DFT results

monoclinic HfO2 in P21/c, vacancy of O, charge -2, spin 1, on the O site with 4 Hf at a mean 2.20 Å, about C1 symmetry, nucleus: Hf with 7 O at 2.06 to 2.24 Å, 3.42 Å from the atom with the most spin; HSE (remark: hardly checked against measurements for such a metal; the ground state is unsure; the orbital term is left out, and may be large; the isotropic part lacks core polarization); ¹⁷⁷Hf principal hyperfine coupling constant (smallest in magnitude) 10.5 MHz; ¹⁷⁷Hf A-tensor eigenvalue of intermediate magnitude 11.7 MHz; ¹⁷⁷Hf principal hyperfine coupling constant (largest in magnitude) 11.9 MHz
W vacancy in free-standing monolayer 2H-WSe$_{2}$ under 2% biaxial tensile strain; r²SCAN+rVV10+SOC (remark: such values missed their lab check); charge-state transition level (+1/0) referenced to the VBM -0.28 eV; charge-state transition level (+1/0) under the CBM 1.45 eV; absolute (+1/0) transition level (vacuum level = 0) -5.45 eV; charge-state transition level (0/−1) referenced to the VBM 0.67 eV; charge-state transition level (0/−1) under the CBM 0.50 eV; absolute (0/-1) transition level (vacuum level = 0) -4.50 eV